DFT results

- intermetallic Sc₂Ni₁₅Cu₂ (R3̄m, rhombohedral): DFT-r2SCAN d_NN(Ni–Ni) 2.34 Å, d_NN(Cu–Cu) 2.37 Å, Sc–Ni nearest-neighbor distance 2.83 Å
- intermetallic Zr₂Ir₂Zn (Immm, orthorhombic): DFT-r2SCAN Ir–Zn nearest-neighbor distance 2.56 Å, Zr–Ir nearest-neighbor distance 2.73 Å
- scandium copper antimonide Sc₂CuSb (Amm2, orthorhombic): DFT-r2SCAN Cu–Sb nearest-neighbor distance 2.64 Å, Sc–Cu nearest-neighbor distance 2.72 Å
- Tl₅Te₂I (I4/mcm, tetragonal): r2SCAN+rVV10 Tl–Te nearest-neighbor distance 3.22 Å, Tl–I nearest-neighbor distance 3.35 Å
- rubidium yttrium zinc chloride RbYZnCl₆ (P3̄1c, trigonal): r2SCAN+rVV10 Zn–Cl nearest-neighbor distance 2.47 Å, Y–Cl nearest-neighbor distance 2.64 Å, Rb–Cl nearest-neighbor distance 3.23 Å
- Pu₆P₅Cl (C2/m, monoclinic): DFT-r2SCAN Pu–P nearest-neighbor distance 2.80 Å, Pu–Cl nearest-neighbor distance 2.93 Å
- Y₈CSe₄S₃ (R3̄m, rhombohedral): DFT-r2SCAN Y–C nearest-neighbor distance 2.53 Å, Y–S nearest-neighbor distance 2.72 Å, Y–Se nearest-neighbor distance 2.88 Å
- (C4H4N2)(C6H2O4Cl2) (P-1): r2SCAN+rVV10 H–O nearest-neighbor distance 1.03 Å, C–H nearest-neighbor distance 1.08 Å, C–O nearest-neighbor distance 1.23 Å, C–N nearest-neighbor distance 1.33 Å, d_NN(C–C) 1.36 Å, C–Cl nearest-neighbor distance 1.72 Å
- hafnium nitride Hf₃N (R3̄c, rhombohedral): DFT-r2SCAN Hf–N nearest-neighbor distance 2.23 Å
- copper gallium titanium telluride CuGaTiTe₃ (P2₁/m, monoclinic): r2SCAN+rVV10 Cu–Te nearest-neighbor distance 2.57 Å, Ti–Te nearest-neighbor distance 2.69 Å, Ga–Te nearest-neighbor distance 3.04 Å
- Ca5ScIn6 (Immm): DFT-r2SCAN Sc–In nearest-neighbor distance 3.08 Å, Ca–In nearest-neighbor distance 3.22 Å
- GdOs2Al2B (P4/mmm): DFT-r2SCAN Os–B nearest-neighbor distance 2.10 Å, Os–Al nearest-neighbor distance 2.54 Å, Gd–B nearest-neighbor distance 2.74 Å